Calculations on a Zn atom (neighbours O at 1.98, 1.98, 2.01 and 2.09 Å; nearest metal Zn at 2.80 Å; 4.44 Å from the defect) at interstitial H (charge 0; as H on metal; nearest metals Zn at 1.7 Å, In at 2.2 Å, Zn at 2.5 Å, Ga at 2.8 Å and In at 3.1 Å) in InGaZnO4 (amorphous, low density, 5.24 g/cm³) with HSE06 on r2SCAN geometries (remark: a learned potential made the glass; the structure isn't a minimum in HSE06; the isotropic part lacks core polarization; this form is never the stable one in HSE06) yield a ⁶⁷Zn isotropic hf coupling of -4.0 MHz, a ⁶⁷Zn hyperfine tensor eigenvalue closest to zero of -1.4 MHz, an intermediate-magnitude principal value of the ⁶⁷Zn hyperfine tensor of -5.1 MHz and a ⁶⁷Zn hyperfine tensor eigenvalue of greatest magnitude of -5.6 MHz.
With LAK on r2SCAN geometries, we obtain for a Zn atom (neighbours O at 2.00, 2.01, 2.01 and 2.02 Å; nearest metal Zn at 3.09 Å; 4.97 Å from the defect) at an O vacancy (charge +1; the missing O was bonded to 1 Ga and 3 Zn; nearest metals Ga at 1.7 Å, Zn at 1.8 Å, Zn at 2.6 Å, Zn at 2.6 Å and Zn at 3.5 Å) in gallium zinc oxide (amorphous, 1 Ga per 2 Zn) (remark: not checked against measurements; a learned potential made the glass; the isotropic part lacks core polarization; this form is never the stable one in HSE06) a ⁶⁷Zn isotropic hf coupling of 11.5 MHz, a ⁶⁷Zn hyperfine tensor eigenvalue closest to zero of 10.7 MHz, an intermediate-magnitude principal value of the ⁶⁷Zn hyperfine tensor of 10.9 MHz and a ⁶⁷Zn hyperfine tensor eigenvalue of greatest magnitude of 13.1 MHz.
With HSE06 on r2SCAN geometries, we obtain for a Zn atom (neighbours O at 1.93, 2.06 and 2.10 Å; nearest metal Zn at 2.90 Å; 1.84 Å from the defect) with the most spin in its sphere at an O vacancy (charge +1; the missing O was bonded to 4 Zn; nearest metals Zn at 1.8 Å, Zn at 2.3 Å, Zn at 2.5 Å, Zn at 2.7 Å and Zn at 3.1 Å) in gallium zinc oxide (amorphous, 1 Ga per 5 Zn) (remark: not checked against measurements; a learned potential made the glass; it may ionize in a larger cell; the isotropic part lacks core polarization; this form is never the stable one in HSE06) a ⁶⁷Zn isotropic hf coupling of 547 MHz, a ⁶⁷Zn hyperfine tensor eigenvalue closest to zero of 537 MHz, an intermediate-magnitude principal value of the ⁶⁷Zn hyperfine tensor of 537 MHz and a ⁶⁷Zn hyperfine tensor eigenvalue of greatest magnitude of 566 MHz.